the reaction chd* → cyclo[CH2CHCHCHCHCH]* + H* on Rh(111) precovered with 1.9 (Cp) per nm² (1.57 nm² cell, chd: 1,3-cyclohexadiene) was studied in harmonic transition-state theory on RPBE//rev-vdW-DF2 (remark: any barrier to entering the layer is left out; may be too fast, as any rise to the separated fragments isn't counted), where its log10 of the reactive sticking coefficient at 300 °C, neglecting site blocking by the layer equals -7.7.
Within harmonic transition-state theory on rev-vdW-DF2, the reaction MoCp(CO)2(NO)* → MoCp(CO)2* + NO* on Mo(321) precovered with 1.8 (Cp) per nm² (1.67 nm² of surface per periodic cell) (remark: this method missed its lab check on clean surfaces' barriers; the saddle has no imaginary mode on a rigid slab; may be too fast, as any rise to the separated fragments isn't counted) is found to have a log10 of the reactive sticking coefficient at 300 °C, neglecting site blocking by the layer of 0.0.
Within harmonic transition-state theory on r²SCAN+rVV10//rev-vdW-DF2, NH3* → NH2* + H* on Ru(10-15) at a p-cymene precoverage of 0.6 nm⁻² (1.69 nm² cell, cymene: p-cymene) (remark: the same calculation in rev-vdW-DF2 missed its lab check on clean surfaces' barriers; the barrier may be too high, as the path starts above the reactants' lowest state; the search may have missed a lower arrangement of the layer; any barrier to entering the layer is left out) is found to have a log10 of the reactive sticking coefficient at 300 °C, neglecting site blocking by the layer of 0.0.
the reaction Ir(C2H4)2(acac)* → Ir(C2H4)2* + acac* on Ir(211) precovered with 6.6 CH3 per nm² (1.82 nm² cell, acac: acetylacetonate) was studied in harmonic transition-state theory on RPBE//rev-vdW-DF2 (remark: the barrier may be far too high, as the path may not begin at the reactant's lowest pose; any barrier to entering the layer is left out; DFT didn't follow the whole path; may be too fast, as any rise to the separated fragments isn't counted), where its log10 of the reactive sticking coefficient at 300 °C, neglecting site blocking by the layer equals -43.2.